monoclinic PdNi₃Zr₃As₄ (Pm) by r²SCAN (remark: metallic, and in good metals electrons carry most of the heat) -> B/G 2.16, longitudinal wave speed c_L 5.40 km/s, sound velocity v_T (shear mode) 2.89 km/s, average sound velocity 3.23 km/s, Debye temperature T_D 377 K, minimum lattice thermal conductivity κ_min 0.96 W m⁻¹ K⁻¹
Sc3ZrN3 (I-43m) by r²SCAN (remark: metallic, and in good metals electrons carry most of the heat) -> B/G 1.44, longitudinal wave speed c_L 8.17 km/s, sound velocity v_T (shear mode) 4.91 km/s, average sound velocity 5.43 km/s, Debye temperature T_D 681 K, minimum lattice thermal conductivity κ_min 1.8 W m⁻¹ K⁻¹
monoclinic PdHg₂Rb₂Cl₈ (C2/m) by r2SCAN+rVV10 -> B/G 1.99, longitudinal wave speed c_L 2.61 km/s, sound velocity v_T (shear mode) 1.43 km/s, average sound velocity 1.60 km/s, Debye temperature T_D 159 K, minimum lattice thermal conductivity κ_min 0.34 W m⁻¹ K⁻¹
YFe2SiP (I4mm) by r²SCAN (remark: metallic, and in good metals electrons carry most of the heat) -> B/G 1.36, longitudinal wave speed c_L 6.32 km/s, sound velocity v_T (shear mode) 3.85 km/s, average sound velocity 4.25 km/s, Debye temperature T_D 516 K, minimum lattice thermal conductivity κ_min 1.3 W m⁻¹ K⁻¹